Simulation summary

r2SCAN gives Rb2Mg2Si2O7 (space group P-31m) a bulk modulus of 120 GPa.
r2SCAN+rVV10 gives lithium hexafluorogermanate (Li2GeF6) (space group P321) a bulk modulus of 55 GPa.
r2SCAN predicts that Li4Ba3Sn8 (space group C2/m) has a bulk modulus of 33 GPa.
r2SCAN predicts that the Zr-Ag-Zn compound ZrAgZn (space group P6_3/mmc) has a bulk modulus of 111 GPa.
r2SCAN+rVV10 predicts that Mg2Cd2Te3Se (space group C2) has a bulk modulus of 43 GPa.
r2SCAN predicts that the lanthanum bismuth selenide La4BiSe3 (space group Pmmm) has a bulk modulus of 65 GPa.
r2SCAN+U+rVV10 predicts that the manganese iron chloride MnFe2Cl8 (space group C2/m) has a bulk modulus of 12 GPa.
r2SCAN predicts that A15 NiV3 has a bulk modulus of 202 GPa.